Computed values

## Co2Sc5 (C2/c, #15)
DFT (r2SCAN) results
calculated bandgap energy: 0.00 eV

## Be4Si2PN7 (C2, #5)
hybrid DFT (HSE06) results
calculated bandgap energy: 4.85 eV

## MgCa2As2 (Cmc21, #36)
hybrid DFT (HSE06) results
calculated bandgap energy: 1.94 eV

## Be2GeSiP4 (Pc, #7)
evGW0 results
calculated bandgap energy: 2.13 eV

## LuGdO3 (R-3, #148)
hybrid DFT (HSE06) results
calculated bandgap energy: 5.71 eV

## TaCaSbO6 (P2/c, #13)
hybrid DFT (HSE06) results
calculated bandgap energy: 5.45 eV

## ScCoO3 (R3c, #161)
r²SCAN+rVV10 results
calculated bandgap energy: 1.35 eV

## Nb5Ba3O14N (Pc, #7)
r²SCANh results
calculated bandgap energy: 2.21 eV

## HgMgTe2 (I-42d, #122)
an optimally tuned hybrid with spin-orbit coupling results
calculated bandgap energy: 1.67 eV

## Be2Ac2O5 (C2/c, #15)
hybrid DFT (HSE06) results
calculated bandgap energy: 5.82 eV

## AlGaAgLiO4 (Pc, #7)
hybrid DFT (HSE06) results
calculated bandgap energy: 2.69 eV

## ZrTi2N4 (Fd-3m)
r²SCANh results
calculated bandgap energy: 1.06 eV

## PbTlF3 (Pnma, #62)
hybrid DFT (HSE06) results
calculated bandgap energy: 3.78 eV

## Mg3GeSb4B4F34 (R-3, #148)
DD-r²SCANH with spin-orbit coupling results
calculated bandgap energy: 9.41 eV

## InDyI3Br (P21/c, #14)
r²SCAN+rVV10 results
remark: 4f levels left out
calculated bandgap energy: 2.77 eV

## TlI-type stannous sulfide
HSE06+D3 results
calculated bandgap energy: 0.32 eV
expt.: SnS (orthorhombic distorted rocksalt): band gap 1.1 eV

## strontium dodecaaluminate (SrAl12O19) (P63mc, #186)
hybrid DFT (HSE06) results
calculated bandgap energy: 6.54 eV
expt.: SrAl12O19 (magnetoplumbite, P63/mmc): band gap 7.6 eV (approximate)

## ZnYSi (P-6m2, #187)
DFT (r2SCAN) results
calculated bandgap energy: 0.00 eV

## Be2CuBSe4 (I-42m, #121)
hybrid DFT (HSE06) results
calculated bandgap energy: 3.03 eV

## PtMgO3 (R3c, #161)
hybrid DFT (HSE06) results
calculated bandgap energy: 2.82 eV

## bismuth indate (BiInO3) (Pbam, #55), ISPIN = 1
r²SCANh results
calculated bandgap energy: 3.85 eV

## Al2PdAgO4 (R-3m, #166)
DFT (r2SCAN) results
calculated bandgap energy: 0.00 eV

## SnPb3Cs4 (P-43n, #218)
r²SCANh results
calculated bandgap energy: 1.49 eV

## Tl2Sb2O9P2 (P21212, #18)
DFT (r2SCAN) results
calculated bandgap energy: 3.16 eV